Calculated properties

1. Y-substituted wurtzite AlN (33.3% cation-site substitution), (0001)-oriented film at -3% biaxial strain, single Al32Y16N48 special quasirandom structure, lowest unconstrained polarization-switching path found for 48 formula units: LDA (remark: not checked against measurements; the path passes a structure below both polar states) switching barrier 26.3 meV per formula unit
2. product complex for the gas-phase ligand-exchange reaction Al(C2H5)3 + SiCl(CH3)3 → Al(C2H5)2Cl + Si(CH2CH3)(CH3)3, 2S+1 = 1: ωB97X-D3(BJ) Al-C distance (bond that the reaction breaks) 2.58 Å, Al-C Mayer bond order (bond that the reaction breaks) 0.24, Si-Cl distance (bond that the reaction breaks) 4.43 Å, Si-Cl Mayer bond order (bond that the reaction breaks) 0.00, Al-Cl distance (bond that the reaction forms) 2.14 Å, Al-Cl Mayer bond order (bond that the reaction forms) 1.09
3. Si0.5Ge0.5(100)-(2×1), with one H on each dimer atom, etch step (*Si)GeH3 + *Ge-H → *Si + *Ge + GeH4(g) (GeH4 leaving, with a neighbour's H; once the site has reacted with 2 H2), at the Ge that starts bonded to H at 1.53, H at 1.53, H at 1.54 and Si at 2.40 Å, whose 2.40 Å bond breaks, 1.22 nm² cell: r2SCAN+rVV10 (remark: one random arrangement of the alloy) zero-point correction to the activation barrier -0.11 eV
4. amorphous In-Ga oxide (In:Ga = 1:5), Ga atom (bonded to 4 O; 3.91 Å from the defect) at interstitial H (charge -1; as H on metal; nearest metals Ga at 1.5 Å, Ga at 2.3 Å, Ga at 2.9 Å, Ga at 3.3 Å and In at 3.4 Å): LAK on r2SCAN geometries (remark: such values missed their lab check; a learned potential made the glass; usually not the lowest form at this charge; the sign means little, as η is near 1) quadrupole coupling C_Q of ⁷¹Ga -17.3 MHz
5. ruthenium (P63/mmc), Ar hopping between interstitial positions, along the fastest diffusion direction, in the (001) plane: PBEsol + harmonic transition-state theory on rescaled r2SCAN geometries and vibrations (remark: not checked against measurements; the small cell strains the interstitial, raising its energy; the small cell strains the saddle, raising its energy; most of the impurity would be trapped at vacancies, so a measured diffusivity would be lower) log10 of the diffusivity in m²/s (100 °C) -18.6, log10 of the diffusivity in m²/s (400 °C) -13.2, log10 of the diffusivity in m²/s (800 °C) -10.7, activation energy of diffusion (Arrhenius slope at 400 °C) 0.90 eV, log10 of the diffusion prefactor D0 in m²/s (400 °C) -6.4
6. gaseous HfCl3(dmp), name: trichloro(3-dimethylaminopropyl)hafnium: G0W0@ωB97X-D3(BJ)//ωB97X-D3(BJ) (remark: not checked against measurements) binding energy of occupied level 13 (counted from the highest, with levels of like energy grouped) 14.2 eV, binding energy of occupied level 14 (counted from the highest, with levels of like energy grouped) 15.0 eV, binding energy of occupied level 15 (counted from the highest, with levels of like energy grouped) 15.8 eV, binding energy of occupied level 16 (counted from the highest, with levels of like energy grouped) 16.4 eV, binding energy of occupied level 17 (counted from the highest, with levels of like energy grouped) 17.4 eV, binding energy of occupied level 18 (counted from the highest, with levels of like energy grouped) 19.4 eV
7. a-SiO2 with 4.1 surface OH sites per nm², loss peak (mostly the O-H stretch of hydrogen-bonded OH bonded to Ru and Si) in the infrared difference spectrum (after less before, reacting groups only, field normal to the surface, 20 cm-1 line width) of the step O-H* + O-Ru(C5H5)* → (O)2Ru* + CpH (earlier: RuCp2 binds at O-H and loses Cp as CpH), lateral cell size 1.5 nm²: r2SCAN+rVV10 (remark: such values missed their lab check in r2SCAN+rVV10; one small patch, and a learned potential made the glass; the product may have lower forms) harmonic wavenumber 3362 cm-1
8. aluminum nitride, Ta substitutional on Al, total spin moment of 2 μB in the 0 charge state and 3 μB in the -1 charge state: HISS (remark: the carrier changes its orbital on the way; from an extrapolated curve; such barriers missed their lab check, and real ones can be far lower) classical capture barrier from the configuration-coordinate curves (electron capture at charge 0) 0.01 eV
9. Ni2Al3 (P-3m1), V on Al's site, the lowest of the inequivalent sites: optB86b-vdW on r2SCAN geometries (remark: not checked against measurements) solution energy (against bulk V and bulk Al) 1.69 eV
10. SiH3SiHSiH3 adsorbed on Si-terminated NiSi2(111) precovered with 8.7 Cl per nm², 1.15 nm² cell: rev-vdW-DF2 (remark: the surface itself rearranges) net Bader charge on the adsorbate 0.20 e, work function change on adsorption -0.15 eV, highest harmonic wavenumber of the adsorbate 2183 cm-1
11. a single Ga adatom on Mo(110): r2SCAN+rVV10 (remark: this method missed its lab check on metal adatoms) adsorption energy from the free atom (negative if bound) -3.816 eV
12. vapor-phase exchange reaction [Rh(acac)(cod)] + SiCl4 → [Rh(cod)Cl] + SiCl3OC(CH3)(CHC(CH3)(O)), acac: acetylacetonate, cod: 1,5-cyclooctadiene: ωB97M-V//ωB97X-D3(BJ) (remark: not checked against measurements) reaction enthalpy at 298 K 70.6 kJ/mol, Gibbs energy of reaction at 100 °C and 1 bar 58.6 kJ/mol, Gibbs energy of reaction at 200 °C and 1 bar 55.6 kJ/mol, Gibbs energy of reaction at 300 °C and 1 bar 52.6 kJ/mol, Gibbs energy of reaction at 400 °C and 1 bar 49.6 kJ/mol